Calculated properties

[PET-OMat-S (machine-learned potential)] orthorhombic Mg3Y2Co2 in #65, (100) surface, 5.6 Å thin film: specific surface energy = 1.07 J/m2
[r²SCAN+SOC] tetragonal Ti2Pt2Pd in #127, (100) surface, 7.3 Å thin film (remark: doubtful: it includes the strain energy of another functional's geometry): specific surface energy = 2.30 J/m2
[BEEF-vdW] tetragonal YPdBC in #129, (100) surface, 5.6 Å thin film (remark: doubtful: it includes the strain energy of another functional's geometry): specific surface energy = 1.82 J/m2
[DFT (LDA)] tetragonal BaCuBi in #109, (110) surface, 5.0 Å thin film (remark: doubtful: it includes the strain energy of another functional's geometry): specific surface energy = 0.76 J/m2